Computed values

Q: What does DFT-HSE06 give for vanadium cadmium oxide (V4CdO10) (No. 38) (ε_[001] = -0.75%, uniaxial)?
A: The largest single-site spin moment (m_max) is 0.776 μB.

Q: What does PBEsol+D3(BJ) give for SnCd2Se3S (No. 8)?
A: The CBM effective mass is 0.16 mₑ.

Task: estimate the DFT-r2SCAN result for lutetium vanadium oxide (LuVO3) (No. 62).
Answer: net magnetic moment μ 0.40 μ_B/atom

Q: What does DFT-HSE06 give for Sr4PBiS (No. 107) (under 1 GPa)?
A: The calculated electronic band gap is 1.12 eV.

Task: estimate the HISS result for SrRu2Ga5 intermetallic (No. 71) (+1.5% shear, axes [010] and [100]).
Answer: DOS within ~0.2 eV of EF 0.395 states/eV per atom, energy relative to the unstrained structure 0.651 meV per atom and stress in shear 0.744 GPa

Q: What does DFT-r2SCAN give for niobium selenide (Nb5Se4) (No. 87)?
A: The cell volume per atom is 18.9 Å3/atom.

Q: What does DFT-PBEsol give for aluminum titanium oxide (Al2Ti2O7) (No. 15) (ε_[001] = +2.25%, uniaxial)?
A: The cell volume per atom is 12.2 Å3/atom.

Task: estimate the DFT (LDA) result for NbCs3O2S2 (No. 44).
Answer: calculated electronic band gap 2.76 eV

Task: estimate the DFT-HSE06 result for Cs4MgCdGe2 (C2/m) (on the lattice of Cs4MgCdPb2).
Answer: calculated electronic band gap 0.31 eV

Q: What does DFT (LDA) give for C18H12N2O2 (No. 2) (remark: doubtful: it includes the strain energy of another functional's geometry)?
A: The heat of formation is -0.19 eV/atom.

Task: estimate the DFT-HSE06 result for Ta2Mo3 intermetallic (No. 139).
Answer: DOS within ~0.2 eV of EF 0.482 states/eV per atom, modulus of rigidity (Hill average) 92.49 GPa, Hill Young's modulus EH 247.4 GPa, elastic stiffness constant C11 454.7 GPa, elastic stiffness constant C12 144.6 GPa and elastic stiffness constant C13 160.4 GPa

Task: estimate the DFT-r2SCAN result for Pd6Co intermetallic (No. 12).
Answer: net magnetic moment μ 0.61 μ_B/atom

Task: estimate the revTPSS result for Cs2PdTeO6 (P-3m1) (remark: doubtful).
Answer: harmonic average of the effective mass of holes over crystal directions 5.629 mₑ

Q: What does DFT-PBEsol give for Ni2In (Cmcm) (+1.5% uniaxial strain along [100])?
A: The DOS within ~0.2 eV of EF is 0.706 states/eV per atom, the energy relative to the unstrained structure is 0.483 meV per atom and the σ_uniaxial (tensile > 0) is 0.943 GPa.

Task: estimate the HSEsol result for W2MoVTe8 (P3m1).
Answer: largest single-site spin moment (m_max) 1.396 μB

Task: estimate the MACE-MPA-0+D3(BJ) (machine-learned potential) result for Sr2TeBr2 (No. 166) (remark: without LO-TO splitting).
Answer: highest Γ-point phonon frequency 152 1/cm

Q: What does PET-MAD-S 1.6 (machine-learned potential) give for BaSrAu2S2Br2 (P4mm)?
A: The elastic stiffness constant C11 is 17.74 GPa, the elastic stiffness constant C12 is 37.58 GPa, the elastic stiffness constant C13 is 11.49 GPa, the elastic stiffness constant C33 is 50.77 GPa and the elastic stiffness constant C44 is -3.23 GPa.

Task: estimate the MACE-MPA-0 (machine-learned potential) result for Sr2In6Ge (P-3m1).
Answer: heat of formation -0.28 eV/atom

Task: estimate the OFR2 result for Ta2PtTe5Se (No. 8).
Answer: DOS within ~0.2 eV of EF 0.225 states/eV per atom

Q: What does rev-vdW-DF2 give for Ge2S3H2 (No. 148) (+1.5% isotropic strain within the (0001) plane)?
A: The energy relative to the unstrained structure is 0.206 meV per atom and the average in-plane normal stress (+ tensile, − compressive) is 0.218 GPa.

Q: What does PET-OMat-S (machine-learned potential) give for V8Co (I4/mmm)?
A: The bulk modulus B is 185 GPa.

Q: What does DFT-r2SCAN give for FeCu2Pt2Pd4 intermetallic (No. 44)?
A: The calculated electronic band gap is 0.00 eV.

Q: What does DFT (LDA) give for Ni2AuAgSn4 intermetallic (No. 10)?
A: The cell volume per atom is 18.8 Å3/atom.

Q: What does DFT-r2SCAN give for InSc2CSn (No. 123)?
A: The ρ_calc is 5.837 g/cm^3, the average distance from each atom to its closest neighbor is 2.470 angstrom, the unit cell dimension a is 4.585 angstrom, the unit-cell edge length c is 4.539 angstrom and the average nearest-neighbor distance at the 2-coordinate In site is 2.270 angstrom.